HLE16 run on monoclinic MgCdZn₄O₆ (C2/m), (100)-oriented surface, 6.5 Å thick layer finished: theoretical band gap = 2.19 eV